Computed values

amorphous indium-zinc oxide (1:5 In:Zn), In atom (bonded to 6 O; 3.31 Å from the defect) at an O vacancy holding two H (charge +2; as one H on metal and a hydroxyl; the missing O was bonded to 2 In and 2 Zn; nearest metals Zn at 1.9 Å, Zn at 1.9 Å, In at 2.6 Å, In at 2.9 Å and Zn at 3.3 Å) | r2SCAN (remark: not checked against measurements; a learned potential made the glass; without the cell's charged background, about 0.2 eV higher per unit of positive charge; with the core hole its sign may differ) | In 1s binding energy shift without final-state effects, relative to the In average in the defect-free film -0.15 eV | change in the atom's initial-state In 1s binding energy on introducing the defect 0.20 eV
amorphous gallium-zinc oxide (5:1 Ga:Zn), O atom (of a hydroxyl; neighbours Ga at 1.89 Å (which has 4 O), Zn at 2.02 Å (4 O), Zn at 2.20 Å (5 O); H at 1.007 Å; 1.01 Å from the defect) at interstitial H (charge +1; as a hydroxyl; nearest metals Ga at 2.4 Å, Zn at 2.5 Å, Zn at 2.5 Å, Ga at 2.6 Å and Ga at 2.8 Å) | LAK on r2SCAN geometries (remark: such values missed their lab check; a learned potential made the glass) | nuclear quadrupole coupling constant C_Q of ¹⁷O -3.81 MHz | EFG asymmetry parameter η 0.55
bixbyite In₂O₃, indium vacancy adjacent to tin incorporated on the indium sublattice, on In bonded to 6 O at 2.18 Å on average and In bonded to 6 O at 2.19 Å on average, magnetization 1 μB per cell at charge -1 and 0 μB per cell at charge -2, not the lowest-energy form at charge -2 | HSE06 (remark: one charge is never the lowest (negative U); such values missed their lab check) | Franck–Condon shift dFC in charge state -1, from the geometry of charge state -2 0.86 eV | HR factor, q = -1, starting at the q = -2 geometry 25 | effective phonon energy at charge -1, -1/-2 configuration coordinate 30 meV | Franck–Condon shift dFC in charge state -2, from the geometry of charge state -1 1.10 eV | HR factor, q = -2, starting at the q = -1 geometry 28 | effective phonon energy at charge -2, -1/-2 configuration coordinate 35 meV
WS2, recoiling W atom, 2H polytype, bonded to 6 S, 150-atom cell at 0 K, at r2SCAN+rVV10's lattice, kicked about 3° off [-1010], 38° from pointing at a bonded neighbour, on a line that passes 1.5 Å from the S atom 1.9 Å ahead | r2SCAN molecular dynamics (remark: not checked against measurements; run without spin, though a magnetic state lies lower) | stored energy of the relaxed damage for a recoil energy of 32.6 eV 10.33 eV
monoclinic ZrO₂ in P2₁/c, interstitial carbon, M_tot = 0 μ_B at q = +4, M_tot = 1 μ_B at q = +3, metastable state at q = +3 | HISS (remark: one charge is never the lowest (negative U)) | generalised configuration coordinate offset ΔQ between the +4 and +3 charge states 2.39 amu^½ Å | largest atomic displacement between the +4 and +3 charge states 0.28 Å
α-Al₂O₃, germanium incorporated on the aluminum sublattice adjacent to carbon incorporated on the aluminum sublattice, charge -1, spin 1/2, about C3 symmetry, nucleus: Al with 6 O at 1.84 to 2.00 Å, 4.4 Å from the atom with the most spin, mean of 3 alike | HSE06 (remark: this charge is never the stable one; the isotropic part lacks core polarization) | a_iso(²⁷Al) 6.92 MHz | axial part b of the aluminum-27 hyperfine interaction (A∥ = A_iso + 2b) 0.58 MHz
amorphous InGaZnO_x (In/Ga/Zn molar ratio 2/1/2), O atom (bonded to 3 In and 1 Ga; 3.36 Å from the defect) at an O vacancy holding one H (charge -1; as H on metal; the missing O was bonded to 2 In and 1 Ga; nearest metals Ga at 1.6 Å, In at 1.6 Å, In at 2.8 Å, Ga at 3.2 Å and Zn at 3.5 Å) | LAK on r2SCAN geometries (remark: such values missed their lab check; a learned potential made the glass; it may ionize in a larger cell; metals trap two of the electrons, and in HSE06 such forms are almost never as stable as charge +1) | nuclear quadrupole coupling constant C_Q of ¹⁷O 2.95 MHz
AlTiN₂ in I4₁/amd, V_N–B complex | r2SCAN+rVV10 on rescaled r2SCAN geometries (remark: not checked against measurements) | log10 of the vacancy concentration per host atom required to trap 50% of the B at 100 °C -84.4 | log10 of the vacancy concentration per host atom required to trap 50% of the B at 400 °C -46.7 | log10 of the vacancy concentration per host atom required to trap 50% of the B at 800 °C -29.2
polar orthorhombic (Pca21) HfO₂ with Y on 12.5% of the cation sites and W on 6.25% of the cation sites, no applied stress, one quasirandom Hf₂₆Y₄W₂O₆₄ supercell, single-domain homogeneous reversal by way of the T phase (P4_2/nmc) | r2SCAN (remark: the same calculation in r2SCAN+rVV10 missed its lab check; probably an upper bound; real films switch at far lower fields) | intrinsic coercive field from the maximum slope of the switching path, forward 12.6 MV/cm | ideal coercive field from the steepest point of the switching energy profile, backward 10.9 MV/cm
zinc-blende GaAs in F-43m, Zn on Ga's site next to interstitial H, charge 0 | r2SCAN (remark: such values missed their lab check; one k-point can split like atoms by about 0.3 eV) | initial-state As 3d core-level shift ΔEB with respect to the perfect crystal for the atom at 2.5 Å from the defect centre 0.42 eV | initial-state As 3d core-level shift ΔEB with respect to the perfect crystal for the atom at 2.6 Å from the defect centre -0.23 eV | initial-state As 3d BE shift vs. the perfect crystal (avg. of 2 atoms, 2.7 Å from defect center) -0.23 eV
(001) facet of monoclinic-phase HfO₂, fluorinated to 7.6 bridging F per nm², O atom (bonded to C, and to Hf of the surface) of intact adsorbed acetic acid, areal coverage of 0.95 per square nanometer | r2SCAN+rVV10 (remark: one of several forms of this termination; the surface is metastable, as it has a lower form) | interatomic distance between bonded O and C atoms 1.25 Å | interatomic distance of the O-Hf bond (adsorbate to substrate) 2.18 Å | height along the surface normal, measured from the adsorbate-free slab's topmost heavy atom 0.9 Å
wurtzite AlN in P63mc, Pd on Al's site, charge -2, spin 1/2, about Cs symmetry, nucleus: Al with 4 N at 1.81 to 1.91 Å, 3.2 Å from the atom with the most spin | r2SCAN on HSE06 geometries | ²⁷Al quadrupolar coupling constant -6.20 MHz | Voronoi atomic spin population ρ 0.002 electrons
the reaction Sc(Me-amd)Cp2* → Sc(Me-amd)(Cp)* + (Cp)* on Al/Sc-terminated Al3Sc(111), Me-amd: N,N'-dimethylacetamidinate | harmonic transition-state theory on optB88-vdW//rev-vdW-DF2 (remark: the same calculation in rev-vdW-DF2 missed its lab check on barriers; no saddle, as the path falls straight to the products) | log10 of the forward rate coefficient in s⁻¹ at 200 °C 9.7 | log10 of the forward rate coefficient in s⁻¹ at 300 °C 9.9 | log10 of the forward rate coefficient in s⁻¹ at 400 °C 10.0 | log10 of the site-normalized backward rate constant in s⁻¹ at unit coverages, 300 °C 0.1 | log10 of the reactive sticking coefficient at 300 °C 0.0
the reaction C6H6* → CHCHCHCHCHCH* on Pt(111) | rev-vdW-DF2 (remark: not checked against measurements) | ΔE_rxn (species adsorbed separately) 0.99 eV
Ti₂CN in I4₁/amd, magnesium diffusion via vacancies, ordered alloy, substitutional on the Ti site, paired with a Ti vacancy | optB86b-vdW on r2SCAN geometries (remark: not checked against measurements) | binding energy of the solute–vacancy pair (positive values mean binding) -0.06 eV
N adsorbed on Ni/Si-terminated NiSi(010), axis order b < a < c, 1.7 nm⁻² of N, ground-state site | rev-vdW-DF2 | lowest of three vibrational eigenfrequencies with only the N atom free to move 324 1/cm | ν_mid(N) (middle of 3 modes, fixed host) 451 1/cm | highest of the three N normal-mode frequencies in a rigid host 729 1/cm
amorphous In-Zn oxide (In:Zn = 1:3), In atom (bonded to 6 O; 3.18 Å from the defect) at an O vacancy with one H 3.9 Å away (charge -1; as H on metal; the missing O was bonded to 1 In and 3 Zn; the metals nearest to the vacant site are Zn at 1.5 Å, Zn at 1.7 Å, Zn at 1.8 Å, Zn at 2.6 Å and Zn at 2.9 Å) | HSE06 on r2SCAN geometries (remark: such values missed their lab check, which had only other elements; a learned potential made the glass; metals trap two of the electrons, and in HSE06 such forms are almost never as stable as charge +1) | ¹¹⁵In quadrupole coupling C_Q (eQV_zz/h) -127 MHz
amorphous SiO₂ capped with amorphous Al₂O₃, O vacancy with added 2 F (charge 0; 1.8 Å into the amorphous Al2O3 from the interface; nearest its centre are F at 1.1 Å, F at 1.6 Å and Al at 2.0 Å) in a stack | PBEsol on HSE06 geometries (remark: atoms' shifts narrowly missed their lab check; one small model of the interface; includes a wider rearrangement of the stack) | initial-state contribution to the defect-induced O 1s binding-energy shift ΔEB of an individual atom 3.7 Å from the defect center (algebraically lower of 2 distinct shifts at that distance) 0.12 eV | defect-induced O 1s core-level binding energy shift (initial-state approximation, single atom at 3.7 Å from the defect centre, higher-valued of 2 groups there) 0.32 eV | initial-state O 1s BE with the defect minus that without it, for one atom 3.9 Å from the defect center -0.22 eV | initial-state Al 2p BE with the defect minus that without it, for one atom 4.0 Å from the defect center 0.14 eV | initial-state O 1s BE with the defect minus that without it, for one atom 4.3 Å from the defect center 0.10 eV | initial-state O 1s BE with the defect minus that without it, for one atom 4.5 Å from the defect center 0.23 eV
single chlorine atom on the (0001) face of zirconium | PBEsol | nearest-neighbour distance to Zr at the preferred adsorption site 2.63 Å | adsorption height at the most stable site, measured from the clean surface's topmost atom 1.81 Å | abs(ms) of the adatom from Hirshfeld partitioning, lowest-energy adsorption site 0.00 μ_B | energy of the hcp hollow relative to the fcc hollow 0.008 eV
beta-Si3N4 in P63/m, Zn on Si's site, neutral, 2 unpaired electrons | HSE06 (remark: its small supercell probably lowers the symmetry; the force constants are rough) | stretching force constant between zinc and each of its 2 nearest nitrogen atoms 12.0 eV/Å² | Zn–N bond-stretching force constant k (3rd closest N atom) 7.9 eV/Å² | bond-stretching force constant k between Zn and its 4th closest N atom 5.6 eV/Å²
Ge-Ge bond cleavage by HF in the germanium cluster model Ge(GeH₃)(OH)₂-GeH₃ in water, 4 extra explicit H2O, [etchant] = 1 M, associative alternative to the lowest pathway found | LC-ωPBE-D3(BJ)/SMD//B3LYP-D4 (remark: this method missed its lab check; the vibrations don't confirm a saddle; ωB97M-V's barriers for Ge and SiGe are far above those from measured etch rates) | effective activation Gibbs energy at 25 °C (maximum rise above the lowest preceding minimum, reactants included) 153.9 kJ mol⁻¹
zincblende BP, interstitial titanium, defect conc. 1E20/cm3, q = +1, 3 unpaired e⁻, excl. free-carrier scattering | HSE06 (partly with r2SCAN force constants) + T-matrix and Boltzmann transport (remark: the same calculation in r2SCAN missed its lab check on dopants that give free carriers; leaves out scattering by the defect's spin or reorientation) | mean phonon-defect scattering rate at 1.5 THz (force-constant perturbation only) 0.038 ns⁻¹ | mean phonon-defect scattering rate at 2 THz (force-constant perturbation only) 0.12 ns⁻¹ | mean phonon-defect scattering rate at 3 THz (force-constant perturbation only) 0.66 ns⁻¹ | mean phonon-defect scattering rate at 4 THz (force-constant perturbation only) 2.3 ns⁻¹ | mean phonon-defect scattering rate at 6 THz (force-constant perturbation only) 19 ns⁻¹ | mean phonon-defect scattering rate at 8 THz (force-constant perturbation only) 130 ns⁻¹
diamond cubic Si, indium on a lattice site adjacent to gallium on a lattice site, net spin moment: 0 μB for charge 0, 1 μB for charge -1 | DD-r2SCAN (remark: such barriers missed their lab check, and real ones can be far lower) | electron capture barrier from Marcus theory (initial charge state 0) 0.17 eV | activation barrier for capture of a hole at charge -1, Marcus model 0.19 eV
the aqueous equilibrium [Co(C2H8N2)2(H2O)2]²⁺ + C2H8N2 ⇌ [Co(C2H8N2)3]²⁺ + 2 H2O, ligand, in any protonation state: ethylenediamine | PBE0-D3(BJ)/SMD//B3LYP-D4 with no outer waters (remark: the same calculation in ωB97M-V/SMD missed its lab check; the method's mean absolute error on like measurements is 10.0 log units) | base-10 logarithm of the binding constant K at 25 °C 9.3
bare Ru(0001), band of the symmetric W-C stretch of C bonded to O and W (one mode per cell) at the reacting site after the step W(CO)6 → W(CO)5* + CO*, 1.0 nm² cell | r2SCAN+rVV10 (remark: the product may have lower forms) | mean internuclear distance r of the bonds taking part in the stretch 2.028 Å | longitudinal interatomic force constant (Cartesian IFC) of the bond 9.0 eV/Å² | portion of the band attributable to the stated motion 66 %
Mo diffusion along the coincidence-site-lattice interface between Ir(111) and O-terminated α-quartz SiO₂(0001), lattices matched 13:4 by surface cells, in-plane rotation 13.9°, SiO₂ lattice strained to fit by -0.4% and -0.4% | r2SCAN (remark: this method missed its lab check; an idealized interface) | relative energy of substitutional Mo, referenced to the most stable Mo state there 0.00 eV | E(Mo_Ir + V_Ir pair) − E(most stable Mo state there) 0.48 eV
wurtzite GaN, zinc incorporated on the gallium sublattice adjacent to aluminum incorporated on the gallium sublattice, charge 0, spin 1/2, about C1 symmetry, nucleus: Ga with 4 N at 1.95 Å, 5.04 Å from the atom with the most spin | r2SCAN on HSE06 geometries | Voronoi atomic spin population ρ 0.002 electrons
third intermediate in the aqueous cleavage of the Si-O bond of Si-OH at a corner of the cage Si4O6, whose other corners bear H (a cluster model of SiO2) by water (helped by H3PO4), 3 further explicit waters, etchant at 1 mol/L, associative path; at this point: adduct | ωB97M-V/SMD//B3LYP-D4 | Si-O Wiberg bond order (bond to the leaving group) 0.43 | partial charge on the central Si from IAO population analysis 1.87 e | IAO charge on the leaving O -0.71 e
amorphous InGaZnO_x (In/Ga/Zn molar ratio 4/1/1), O atom (bonded to 3 In; 3.09 Å from the defect) at an O vacancy with one H 2.9 Å away (charge -1; as H on metal; the missing O was bonded to 3 In and 1 Zn; the metals nearest to the vacant site are In at 1.9 Å, In at 2.1 Å, Zn at 2.2 Å, In at 2.2 Å and In at 3.6 Å) | LAK on r2SCAN geometries (remark: such values missed their lab check; a learned potential made the glass; it may ionize in a larger cell; metals trap two of the electrons, and in HSE06 such forms are almost never as stable as charge +1) | nuclear quadrupole coupling constant C_Q of ¹⁷O 4.51 MHz
reaction Rh(CH2CHCHCH2)(Cp)* → Rh(cyclo[CCHCHCHCH])(CH2CHCHCH2)* + H* on Rh(111) precovered with 5.7 NH per nm², periodic surface cell of 1.57 square nanometres | harmonic transition-state theory on r2SCAN+rVV10//rev-vdW-DF2 (remark: the same calculation in rev-vdW-DF2 missed its lab check on clean surfaces' barriers; the slab's lower magnetic state isn't used; may be too fast, as any rise to the separated fragments isn't counted) | log10 of the reactive sticking probability at 300 °C, assuming no blocking by the layer 0.0
Zn substituted for one Ta atom 3.3 Å beneath the N-terminated (10-11) surface of ε-TaN | rev-vdW-DF2 (remark: this method missed its lab check on pure metals) | substitution energy of Zn for Ta relative to bulk Zn and bulk Ta 3.46 eV
reaction SiH3N(CH3)2* → N(CH3)2* + SiH3* on Ru/Si-terminated CsCl-type RuSi(110) precovered with 2.1 tmm per nm², 0.97 nm² cell, tmm: trimethylenemethane | r2SCAN+rVV10//rev-vdW-DF2 (remark: the same calculation in rev-vdW-DF2 missed its lab check on clean surfaces' barriers; the layer rearranges into a higher form than its reference, and a lower one may exist; only an estimate, as no saddle converged) | transition-state energy referenced to the vapor-phase reactant -0.31 eV | difference in gas-referenced transition-state energy between the covered and clean surfaces (covered − clean) 0.87 eV